Computed values

Task: estimate the r2SCAN result for the (10-10) surface of ScCu3Ga2 in P63/mmc (10.7 Å film).
Answer: average distance from each atom to its closest neighbor 2.515 Å, separation of the film's two opposite outermost atomic planes 9.523 Å and shortest nearest-neighbor distance 2.432 Å

Q: What does HSE12+SOC give for the (110) surface of CsPdCl3 in Ibam (8.3 Å film)?
A: The calculated smallest valence-to-conduction band gap at the same k-point is 3.555 eV.

Task: estimate the PET-OMAD-S (machine-learned potential) result for LiCu2SbS4 in Pc, No. 7.
Answer: volume per atom 20 Å3/atom

Task: estimate the PBEsol result for a neutral aluminum-on-silver antisite (site 2 of 3) in Ag3Al5 in P4mm, No. 99 (32-atom supercell).
Answer: D(E) averaged from about 0.4 eV below to about 0.4 eV above E_F 0.334 states/eV per atom

Task: estimate the rVV10 result for a substitutional lead impurity at the antimony site (site 2 of 3) in ScSb3Se3Te3 in Cm, No. 8 (1/9 substitution) (remark: doubtful).
Answer: net spin magnetization integrated over the cell 0.318 μB and max. atomic spin moment m_s 0.030 μB

Q: What does HSE06 give for Zn2Ga2Al3 in C2/m (remark: doubtful: it includes the strain energy of another functional's geometry)?
A: The enthalpy of formation is 0.1 eV per atom.

Q: What does r2SCAN give for a neutral iron vacancy defect (next to 3 Fe, 1 Mn and 8 Ni) in MnFe3Ni4 in P2/m, No. 10 (32-atom supercell)?
A: The D(E) averaged from about 0.4 eV below to about 0.4 eV above E_F is 0.642 states/eV per atom, the spin polarisation of the electronic states near the Fermi level is -50.81 %, the net spin magnetization integrated over the cell is 54.97 μB and the max. atomic spin moment m_s is 3.589 μB.

Task: estimate the HSE06 result for a neutral oxygen interstitial in YCu7O12 in Im-3, No. 204 (40-atom supercell, referenced to the pure elements) (remark: doubtful: it includes the strain energy of another functional's geometry).
Answer: E_form 2.5 eV